| compound | space group | theory | result |
|---|---|---|---|
| SrAlVO5 | C2/c | HSE06 | calculated least direct gap 3.90 eV; calculated band gap with spin-orbit coupling 3.87 eV |
| AgBiCo2F8 (silver bismuth cobalt fluoride) | Cmmm, No. 65 | r²SCAN+U | gap slope with pressure -19.5 meV/GPa; calculated gap slope with log volume 1.67 eV; calculated least direct gap slope with log volume 1.69 eV; log moment slope with log volume 0.02; hydrostatic bulk modulus 85.6 GPa |